compound	space group	system	functional	remark	result
SnCdLi2	F-43m, cubic	fixed Li2MgSn cell	hybrid DFT (HSE06)	-	near-Fermi-level density of states (DOS, window half-width ≈ 0.2 eV) 0.036 states/eV per atom
Ni3La2	Cmce, orthorhombic	uniaxial strain ∥ [001]: -1%	MS2	-	near-Fermi-level density of states (DOS, window half-width ≈ 0.2 eV) 0.819 states/eV per atom
AgRuNi2C	P4/mmm	on the lattice of MgRuNi2C	LAK	-	near-Fermi-level density of states (DOS, window half-width ≈ 0.2 eV) 0.885 states/eV per atom; electron spin polarization in an energy window around EF -44.81 %; highest spin moment of any atom 0.255 Bohr magnetons
Pd2B	Pnnm, orthorhombic	uniaxial strain ∥ [010]: -2.4%	DFT (PBEsol)	-	near-Fermi-level density of states (DOS, window half-width ≈ 0.2 eV) 0.273 states/eV per atom; strain energy per atom 1.851 meV per atom; uniaxial stress σ (positive in tension) -1.798 GPa
Cd4SnS2Te3	I4mm, tetragonal	-	DFT (PBEsol)	-	near-Fermi-level density of states (DOS, window half-width ≈ 0.2 eV) 0.218 states/eV per atom
AgAu	R-3m, rhombohedral	-	WC	-	near-Fermi-level density of states (DOS, window half-width ≈ 0.2 eV) 0.278 states/eV per atom; avg. Fermi velocity vF 13.25 10⁵ m/s; total energy with respect to the I41/amd structure 12.12 meV per atom
Ni2Fe3Mn2	I4mm, tetragonal	biaxially strained by -3% in the (110) plane	DFT (PBEsol)	doubtful: the average over energy may be far from the value at the Fermi level itself, and can even change the other way	near-Fermi-level density of states (DOS, window half-width ≈ 0.2 eV) 1.136 states/eV per atom
Ga2CuPtSr	P4/nmm, tetragonal	+1.5% equibiaxial strain in (001), other strain components zero	r2SCAN+D3(BJ)-ATM	doubtful	near-Fermi-level density of states (DOS, window half-width ≈ 0.2 eV) 0.461 states/eV per atom
W2VSe6	P-31m, trigonal	-	BEEF-vdW	doubtful	near-Fermi-level density of states (DOS, window half-width ≈ 0.2 eV) 0.345 states/eV per atom
In2Sn	Fm-3m	on the lattice of In2Ge	vdW-DF-cx	doubtful	near-Fermi-level density of states (DOS, window half-width ≈ 0.2 eV) 0.188 states/eV per atom
AuCu3-type In3Tm	-	-	hybrid DFT (HSE06)	-	near-Fermi-level density of states (DOS, window half-width ≈ 0.2 eV) 0.320 states/eV per atom; electron spin polarization in an energy window around EF -4.49 %; highest spin moment of any atom 1.063 Bohr magnetons
MnCdSSe	Pmm2, orthorhombic	fixed CdZnSSe cell	DFT (PBEsol)	-	near-Fermi-level density of states (DOS, window half-width ≈ 0.2 eV) 0.165 states/eV per atom; electron spin polarization in an energy window around EF 23.01 %; highest spin moment of any atom 4.221 Bohr magnetons